Q: What does DFT-r2SCAN give for ordered Ba0.5Sr0.5Se0.5Te0.5 [R3m, No. 160]?
A: The theoretical Eg^dir is 2.574 eV.

Task: estimate the DFT-r2SCAN result for the (11-20) surface of RaCd2As2 [P-3m1] (9.1 Å film).
Answer: theoretical Eg^dir 0.669 eV

Q: What does DFT-HSE06 give for the In2AlAs2Sb (100) surface [I-4m2, No. 119] (slab thickness = 8.6 Å)?
A: The theoretical Eg^dir is 1.328 eV.

Q: What does DFT-HSE06 give for the (010) surface of Tl3SeF [P21/m] (8.4 Å film)?
A: The theoretical Eg^dir is 2.332 eV.

Q: What does DFT-HSE06 give for the TaVO5 (100) surface [P4/n, No. 85] (slab thickness = 13.6 Å)?
A: The theoretical Eg^dir is 3.243 eV.

Task: estimate the DFT-HSE06 result for the BaSI (010) surface [C2/m, No. 12] (slab thickness = 9.5 Å).
Answer: theoretical Eg^dir 2.584 eV

Task: estimate the HISS result for the antifluorite Rb2O (110) surface (slab thickness = 19.0 Å).
Answer: theoretical Eg^dir 2.242 eV

Q: What does DFT-r2SCAN give for the (100) surface of perovskite YGaO3 [Pnma] (5.5 Å film)?
A: The theoretical Eg^dir is 3.254 eV.

Task: estimate the DFT-HSE06 result for the (11-20) surface of Ga4NP3 [P3m1] (9.2 Å film).
Answer: theoretical Eg^dir 1.893 eV

Task: estimate the HISS result for the stannite CuZn2InS4 (100) surface (slab thickness = 8.1 Å).
Answer: theoretical Eg^dir 2.808 eV

Task: estimate the EV93 result for the ordered Mg0.4Zn0.6Se0.4Te0.6 (11-20) surface [R3m, No. 160] (slab thickness = 6.4 Å).
Answer: theoretical Eg^dir 2.209 eV

Task: estimate the HISS+SOC result for the PbSn2Te3 (010) surface [Immm, No. 71] (slab thickness = 12.7 Å).
Answer: theoretical Eg^dir 0.618 eV